1. HCl-modified β-Si$_3$N$_4$(0001) (6.0 NH$_2$ and 6.0 NH per nm², plus 0.7 added HCl per nm²), recoil ejection of Si(NH3) from the surface, whole Si(NH$_3$) group kicked along the outward surface normal, 3 Si–N bonds to the surface, group's Si atom 2.70 Å below the topmost atom, 1.50 nm² cell, 0 K: r2SCAN mean length of its Si-N bonds to the surface (before the kick) 1.70 Å, Si-N bond length within the group (before the kick) 1.84 Å, mean N-H bond length within the group (before the kick) 1.04 Å, total Bader charge of the group (before the kick) 3.04 e, Bader charge of the kicked Si (before the kick) 3.07 e, mean Bader charge of the N bonded to it (before the kick) -2.21 e